{"compound": "CuPt2La3", "space_group": "Pnma", "method": "DFT (r2SCAN)", "E_f [eV atom⁻¹]": -0.89}
{"compound": "Bi2GeO5", "space_group": "Cmc21", "method": "r²SCAN+D4", "E_f [eV atom⁻¹]": -1.58}
{"compound": "ordered MgSn0.5Ge0.5N2", "space_group": "Pc", "method": "DFT (r2SCAN)", "E_f [eV atom⁻¹]": -0.61}
{"compound": "ScYSi2O7", "space_group": "C2", "method": "DFT (r2SCAN)", "E_f [eV atom⁻¹]": -3.47}
{"compound": "o-Ni4B3", "experimental value": "formation enthalpy = -179.1 kJ/mol (orthorhombic, 298 K)", "method": "DFT (r2SCAN)", "E_f [eV atom⁻¹]": -0.28}
{"compound": "Pd6Si", "space_group": "Cmcm", "method": "DFT (r2SCAN)", "E_f [eV atom⁻¹]": -0.31}
{"compound": "β-strontium orthosilicate", "space_group": "P2_1/c", "experimental value": "formation enthalpy = -2329 kJ/mol (monoclinic)", "method": "hybrid DFT (HSE06)", "E_f [eV atom⁻¹]": -3.12}
{"compound": "GaFeLi2O4", "space_group": "P2/m", "method": "DFT (r2SCAN)", "E_f [eV atom⁻¹]": -2.02}
{"compound": "ZrSe3", "space_group": "P21/m", "method": "rev-vdW-DF2", "E_f [eV atom⁻¹]": -1.09}
{"compound": "Rh7Te10", "space_group": "P-1", "method": "r²SCAN+rVV10", "E_f [eV atom⁻¹]": -0.44}
{"compound": "Sr8ZnMn3Ge8O4S24", "space_group": "I-4", "method": "DFT (r2SCAN)", "E_f [eV atom⁻¹]": -1.46}
{"compound": "Ga2Sr3O6", "space_group": "P2_1", "method": "DFT (r2SCAN)", "E_f [eV atom⁻¹]": -2.56}